We ran r²SCAN on intermetallic TiNi3 (space group No. 194) and found that its mean formation energy of a set of vacancies is 2.11 eV. When intermetallic Y3Ni2Cu9 (space group No. 71) is calculated with r²SCAN, the mean formation energy of a set of vacancies is 1.18 eV. We ran r²SCAN on Y5MgAl3 (space group P63/mcm) and found that its mean formation energy of a set of vacancies is 1.27 eV. We ran r²SCAN on intermetallic Ti3NbTc4 (space group No. 139) and found that its mean formation energy of a set of vacancies is 2.73 eV. We ran r²SCAN on Heusler TiMnCo2 (space group Fm-3m) and found that its mean formation energy of a set of vacancies is 2.07 eV. We ran r²SCAN on intermetallic MnAl (space group No. 62) and found that its mean formation energy of a set of vacancies is 1.71 eV. We ran r²SCAN on intermetallic ScNbFeAl3 (space group No. 160) and found that its mean formation energy of a set of vacancies is 2.23 eV. We ran r²SCAN on intermetallic Zr3Fe5Al (space group No. 194) and found that its mean formation energy of a set of vacancies is 2.60 eV. When ZrAl3-type MnPd3 is calculated with r²SCAN, the mean formation energy of a set of vacancies is 1.40 eV. When intermetallic TaV3Ru6 (space group No. 11) is calculated with r²SCAN, the mean formation energy of a set of vacancies is 1.89 eV. We ran r²SCAN on ThNiGe (space group P63/mmc) and found that its mean formation energy of a set of vacancies is 2.19 eV. We ran r²SCAN+rVV10 on intermetallic Sr5Bi3 (space group No. 193) and found that its mean formation energy of a set of vacancies is 1.20 eV.